| crystal | symmetry | system | theory | remark | total (electronic + ionic) dielectric constant | expt. |
|---|---|---|---|---|---|---|
| yttrium monoaluminate perovskite | - | P = 9 GPa | r2SCAN meta-GGA | - | 15.2 | YAlO3 (orthorhombic, Pnma) at ambient pressure: static permittivity 16 (at 1 MHz) |
| InSc2YN4 | Pmmm, orthorhombic | - | DFT (PBEsol) | doubtful | 161.8 | - |
| ZnS | P3m1 | +2.4% biaxial strain in the (0001) plane | DFT (PBEsol) | - | 9.4 | unstrained ZnS (sphalerite, F-43m): static permittivity 8.37 (298 K, at 10 kHz) |
| YCd2AsO6 | R3 | - | DFT (PBEsol) | - | 20.5 | - |
| NbTaRb2S6 | Imm2, orthorhombic | - | r2SCAN meta-GGA | - | 11.4 | - |
| GaYF6 | Fm-3m, cubic | - | r2SCAN meta-GGA | - | 5.7 | - |
| Mg3HgS4 | P-43m | +3% biaxial strain in the (110) plane, other dimensions held | DFT (PBEsol) | - | 9.7 | - |
| Pd2ZrO6 | P-31m, trigonal | uniaxial strain ε = +1% along [1-100] | DFT (PBEsol) | doubtful | 23.4 | - |
| AuBa2O2Br | R-3m, rhombohedral | - | r2SCAN meta-GGA | - | 8.4 | - |
| Nb2MgS6 | C2/m, monoclinic | constrained to the MgV2S6 lattice | DFT (PBEsol) | - | 16.6 | - |
| GaLu3O6 | Cmc21, orthorhombic | P = 12 GPa | DFT (PBEsol) | - | 12.0 | - |
| ZrMgNa2Se4 | P2/m, monoclinic | under biaxial strain of +1% in the (010) plane, other dimensions fixed | DFT (PBEsol) | doubtful | 45.4 | - |